compound	symmetry	system	theory	result
Ni₄P₁₁	Cm	-	r²SCAN	root-mean-square Fermi velocity 2.78 10⁵ m/s
AgZrTe₅	Cmcm	-	r2SCAN+rVV10	volume 31.8 Å³ per atom
La4Ge3	I-43d	-	r²SCAN	formation energy -0.97 eV per atom
KGeI3	Pna21	-	r2SCAN+rVV10	static dielectric constant 12.3
Zr₂NiP₂	P6₃/mmc	-	r²SCAN	magnetic moment 0.00 μB per atom
Mg₆SbAsN₂	P4/mmm	-	HSE06	calculated least direct gap 1.89 eV; calculated band gap with spin-orbit coupling 1.67 eV; energy above competing phases 4 meV/atom
ZrTaWTc₃	P3m1	-	r²SCAN	phonon-limited resistivity at 300 K along the best direction in r2SCAN 5.26 μΩ cm; ratio of the highest to the lowest resistivity by direction in r2SCAN 1.03; phonon-limited resistivity at 77 K by Ziman's formula in r2SCAN 0.68 μΩ cm; rise of the phonon-limited resistivity with temperature at 300 K in r2SCAN 0.374 % per K; Drude lifetime of the electrons at 300 K in r2SCAN 31.7 fs; plasma energy in r2SCAN 5.36 eV
RuIr₃B	P3m1	-	r²SCAN	volume 12.7 Å³ per atom
InOI	Cmcm	-	vdW-DF3-opt2	magnetic moment 0.00 μB per atom
MgCd(SCN)₄	Pc	-	r²SCAN	electronic permittivity by r2SCAN 2.69
Na₁₁Hg₂Cd₂	C222	-	r2SCAN, for the best-conducting or the mean polarisation	energy of the lowest plasmon for the best-conducting or the mean polarisation 6.94 eV
NaGaI₄	I4̄	-	r2SCAN+rVV10	density 3.83 g/cm³; energy above competing phases 40 meV/atom; cohesive energy 2.50 eV/atom
BaCaPt	Pnma	-	GGA-PBEsol	magnetic moment 0.00 μB per atom
BiSn₂Te₂	R3m	compare: mixture	GGA-PBEsol	band gap in PBEsol 0.00 eV
NaLiSn₂Sb₂	P3̄m1	-	r²SCAN	formation energy -0.27 eV per atom
LiGaBr₄	P2₁/c	-	r2SCAN+rVV10	density-of-states mass of the electrons 0.60 mₑ; electron mass in the lightest direction 0.43 mₑ; electron mass in the heaviest direction 0.79 mₑ; electrons' distance to the next band at their edge 0.36 eV; density-of-states mass of the holes 7.47 mₑ; hole mass in the lightest direction 2.46 mₑ
Cu₂Mg₂Se₃	R3̄m	temperature: 300, bands: hse06, carriers: holes, doping: 19	AMSET (r2SCAN's bands fitted to HSE06's, with spin-orbit coupling)	Seebeck coefficient with 10¹⁹ holes per cm³ at 300 K by AMSET 324 μV/K; peak power factor with holes at 300 K by AMSET 28.8 μW/(cm K²); peak figure of merit with holes at 300 K for an assumed lattice 0.47
ScAsPo	P4/nmm	-	r2SCAN+rVV10	formation energy -0.94 eV per atom
CaTh3As4	Pm-3m	-	r²SCAN	volume 27.1 Å³ per atom
Th₂SnON	I4̄m2	-	LDA	formation energy -2.24 eV per atom
Nb₂SeSCl₂	P3m1	-	r2SCAN+D4	volume 20.5 Å³ per atom
ReTc₅Sn₂As₁₂	P4̄2m	-	r2SCAN+rVV10	magnetic moment 0.00 μB per atom
CuGaCl₄	P4̄2c	-	r²SCAN	density 3.05 g/cm³; energy above competing phases -32 meV/atom; cohesive energy 3.10 eV/atom
Zr₂TiBr₆	Cm	-	r²SCAN	density-of-states mass of the electrons 2.82 mₑ; electron mass in the lightest direction 0.86 mₑ; electron mass in the heaviest direction 1.19 mₑ; electrons' distance to the next band at their edge 0.14 eV; density-of-states mass of the holes 3.34 mₑ; hole mass in the lightest direction 0.52 mₑ
Gd₂SnO₂Br₄	P3̄m1	-	r2SCAN+rVV10	magnetic moment 0.00 μB per atom
LiNbO3-type MgSnO₃	-	-	a calculation of effective masses (r2SCAN on HSE06's structure, without spin-orbit coupling)	mean hole mass 2.96 mₑ; density-of-states mass of the electrons 0.33 mₑ; electron mass in the lightest direction 0.32 mₑ; electron mass in the heaviest direction 0.34 mₑ; electrons' distance to the next band at their edge 4.02 eV; density-of-states mass of the holes 9.31 mₑ
La3NpO8	Cmc21	-	r²SCAN	magnetic moment 0.00 μB per atom
Sc2SeI2	P-3m1	wavelength: 633, thickness: 10	r2SCAN, from the optical spectrum	plasma energy of the free electrons 2.10 eV
Cs₂P₃	Fmmm	-	r2SCAN+rVV10	density 3.40 g/cm³; energy above competing phases -59 meV/atom; cohesive energy 3.06 eV/atom
Re2Al3Si	P4mm	-	r²SCAN	density 9.59 g/cm³; energy above competing phases 50 meV/atom; cohesive energy 5.48 eV/atom; states at Fermi level 0.59 per eV per atom
RbLiHfTe₃	P2₁/m	-	r²SCAN	electronic permittivity 6.87; lowest optical vibration 33 cm⁻¹; highest vibration at Γ, with the longitudinal shift 361 cm⁻¹; largest principal refractive index 3.01; largest principal Born charge of Hf 7.51 e
ZrCuP	Pnma	wavelength: 633, thickness: 10	GGA-PBEsol	yellowness b* 5; chroma C* 5; share of sunlight that a flat surface absorbs 47 %; transmittance of daylight through a film 10 nm thick 27 %; width of the hyperbolic range of photon energy 0.00 eV; contrast of the reflectance between polarisations at 633 nm 7 points